Computed values

Formula	Space group	System	Method	Computed bandgap energy [eV]
BNH2	Pmma	start: r²SCAN	GW (G0W0@r2SCAN)	5.55
LiRu2Os3B9	P-62m	-	DFT (r2SCAN)	0.00
Ta6Si2O11	P-3m1	-	DFT (r2SCAN)	0.59
Mg2GeSiAs4	I-4	-	hybrid DFT (HSE06)	1.83
Y2VO5	Pnma	-	hybrid DFT (HSE06)	3.36
NiO2	Pnma	-	DFT (r2SCAN)	0.51
MgAuSb	I-4c2	-	r2SCAN+rVV10	0.00
Th2Te5	C2/m	-	r2SCAN+D4	0.00